- cubic AlPdRhZr [F-43m]: DFT (r2SCAN) electrons per atom (filled shells, Al 3p) 2.3, band centre from the Fermi level (filled shells, Al 3p) -3.40 eV
- monoclinic NpSr2Rb3O6 [C2/m]: DFT (r2SCAN) effective density of valence states at 300 K 8.5e+20 per cm³, distance to the next valence band of its spin 0.50 eV, distance to the valence top of the other spin 2.09 eV
- Li2YMnSe4 [P2/m]: DFT (r2SCAN) nearest neighbours (Mn–Se) 2.63 Å, nearest neighbours (Li–Se) 2.69 Å, nearest neighbours (Y–Se) 2.82 Å
- monoclinic MnWV4 [P2/m]: DFT (r2SCAN) nearest neighbours (V–V) 2.54 Å, nearest neighbours (V–Mn) 2.55 Å, nearest neighbours (V–W) 2.59 Å